Ca2RhZn [Amm2]; r²SCAN; λ_dip (reflectance) 400 nm; reflectance at the dip 48 %